Ba₂AgTeO₆ (I4/m, tetragonal) by r2SCAN meta-GGA -> avg. on-site spring constant k of Ag 161 N/m, avg. on-site spring constant k of Ba 95 N/m, avg. on-site spring constant k of Te 621 N/m, avg. on-site spring constant k of O 158 N/m
Sr₃La₄O₉ (Cc, monoclinic) by r2SCAN meta-GGA -> centre wavenumber of the strongest Raman band 344 cm^-1, Raman peak area percent (strongest line) 6, absolute Raman efficiency of the dominant peak 26 ×10⁻⁹ per cm per sr, combined scattering efficiency of all Raman-active modes 420 ×10⁻⁹ per cm per sr, average high-frequency dielectric constant ε∞ 4.20
PdSiS₃ (C2/m, monoclinic) by r²SCAN+rVV10 and r²SCAN -> ν of the strongest IR band 449 cm^-1, IR intensity of the most intense mode 581 km/mol, total integrated IR intensity 1201 km/mol, highest polar longitudinal optical phonon frequency 582 cm^-1
bulk Janus 2H-molybdenum sulfide selenide by r2SCAN meta-GGA -> conduction band edge slope dE_c/dT at 300 K with fixed lattice parameters -0.17 meV/K, conduction band edge shift due to zero-point motion in a fixed cell -30 meV, CBM renormalization at 300 K without thermal expansion -62 meV
antiperovskite Y₃AlC, conduction electrons by HSE06 + SOC -> Seebeck coefficient S at T = 900 K and doping concentration 1e+18 cm⁻³ -23 μV/K, Seebeck coefficient S at T = 900 K and doping concentration 1e+19 cm⁻³ -24 μV/K, Seebeck coefficient S at T = 900 K and doping concentration 1e+20 cm⁻³ -39 μV/K, Seebeck coefficient S at T = 900 K and doping concentration 1e+21 cm⁻³ -72 μV/K
MgHgTe₂ (P3m1, trigonal) by r²SCAN+rVV10 -> specific heat at constant volume at 298 K 0.200 kJ/(kg K)
SrCa₃Te₄ (Cmmm, orthorhombic), 300 K by r²SCAN+rVV10 -> phonon thermal conductivity 7.5 W m⁻¹ K⁻¹, κ_lat without phonon-isotope scattering 7.7 W m⁻¹ K⁻¹, κL at 100 nm grain size 4.2 W m⁻¹ K⁻¹, phononic thermal diffusivity 6.2 mm²/s, isochoric heat capacity Cv 1.21 MJ/(m³ K), heat-capacity-weighted anharmonic linewidth (% of frequency) 1.3
ZnBeTe₂ (Pmn2₁, orthorhombic) by r²SCAN and r²SCAN+rVV10 -> max. EO coefficient rij 2.11 pm/V, maximum electro-optic figure of merit n³r 41.7 pm/V, largest electro-optic n³r normalised to the permittivity along the field 4.47 pm/V
Cs₄Mn₃Cl₁₀ (I4/mmm, tetragonal) by r²SCAN+U+rVV10 -> Cs-projected ⟨ωph⟩ 61 cm^-1, Mn-projected ⟨ωph⟩ 146 cm^-1, Cl-projected ⟨ωph⟩ 144 cm^-1
hexagonal bismuth phosphate (P3₁21, trigonal) by r2SCAN meta-GGA (remark: signs depend on the cell's orientation) -> bare electronic contribution to r11 -0.35 pm/V, bare electronic contribution to r41 0.00 pm/V
MgNiGeO₄ (Imma, orthorhombic), 300 K by r²SCAN+U -> κL,a 32 W m⁻¹ K⁻¹, κL,b 34 W m⁻¹ K⁻¹, κ_lat (c axis) 32 W m⁻¹ K⁻¹
TaW₃ (Immm, orthorhombic) by r2SCAN meta-GGA -> energy below which phonons contribute half of the electrical resistivity at 77 K 19 meV
KNaNbOF₅ (Pna2₁, orthorhombic) by r2SCAN meta-GGA -> √⟨u_a²⟩ of F at 298 K 0.153 Å, rms vibrational amplitude of F in the b direction at 298 K 0.150 Å, rms displacement of F along c at 298 K 0.142 Å
ZrGeTe4 (Cmc21) by HSE06 + SOC -> 300 K intrinsic carrier concentration 5.5e+13 cm^-3, 600 K intrinsic carrier concentration 8.5e+16 cm^-3, 900 K intrinsic carrier concentration 1.5e+18 cm^-3
NiAs-type MnSe (P63/mmc) by r²SCAN and HSE06 -> ε(0) 21.7; vs measured: MnSe (α, Fm-3m): static permittivity = 22.6 (infrared reflectivity dispersion analysis)
copper(I) tetracyanoborate (P4̄3m, cubic) by r2SCAN meta-GGA -> centre wavenumber of the strongest Raman band 2286 cm^-1, Raman peak area percent (strongest line) 36, absolute Raman efficiency of the dominant peak 1400 ×10⁻⁹ per cm per sr, combined scattering efficiency of all Raman-active modes 3800 ×10⁻⁹ per cm per sr, average high-frequency dielectric constant ε∞ 3.12